Computed values

We ran r2SCAN meta-GGA on a (110)-oriented slab of cerium dicarbide (≈10-Å-thick layer) and found that its work function is 2.44 eV. When a (100)-oriented slab of Ti2Pt (≈8 Å thick, Pt → Cu substitution at the outermost Pt sites) is calculated with HSE06 hybrid DFT, the work function is 3.37 eV. When a (010)-oriented surface of SrPt2SnAs (P21/m, #11) (film thickness 4.5 Å) is calculated with r2SCAN meta-GGA, the work function is 3.55 eV. When a (0001)-oriented surface of cobalt (R-3m, #166) (film thickness 14.7 Å) is calculated with r2SCAN meta-GGA, the work function is 4.58 eV. Experimentally, Co (P63/mmc) has a work function of 5.2 eV (single crystal, (0001) face, angle-resolved photoemission). We ran HSE06 hybrid DFT on a (10-10)-oriented surface of ScAuSn (P63mc, #186) (film thickness 15.7 Å) and found that its work function is 4.61 eV. When the (10-10) surface of MgNi4Ga3 (R-3m) (5.9 Å film) is calculated with r²SCAN+rVV10, the work function is 4.24 eV. We ran HSE06 hybrid DFT on a (110)-oriented surface of Nb2IrPd (P4/mmm, #123) (film thickness 6.0 Å) and found that its work function is 4.21 eV. We ran DFT-LDA on the (10-10) surface of Au3Cu2Zn3 (P-62m) (12.1 Å film) and found that its work function is 4.49 eV. We ran HSE06 hybrid DFT on a (110)-oriented surface of Ti3TaNb (C2/m, #12) (film thickness 12.8 Å) and found that its work function is 3.54 eV. We ran DFT (PBEsol) on a (10-10)-oriented surface of niobium subcarbide (P-3m1, #164) (film thickness 8.1 Å) and found that its work function is 3.38 eV. When a (110)-oriented surface of L21 TaNi2Ga (film thickness 6.3 Å) is calculated with DFT (PBEsol), the work function is 4.57 eV. When a (100) film of Mg4PdAl (about 10 Å thick, with In for the outermost Mg) is calculated with r2SCAN meta-GGA, the work function is 4.10 eV.